Calculated properties

a single Mg adatom on Cu(110) was studied in transition-state theory on RPBE with r2SCAN+rVV10's prefactor (remark: the same calculation in r2SCAN+rVV10 missed its lab check on barriers), where its rate per path of hopping in the second easiest direction (25 °C) equals 4.2 s⁻¹, its rate per path of hopping in the second easiest direction (100 °C) equals 1200 s⁻¹, its rate per path of hopping in the second easiest direction (250 °C) equals 740000 s⁻¹ and its rate per path of hopping in the second easiest direction (400 °C) equals 2.6e+07 s⁻¹.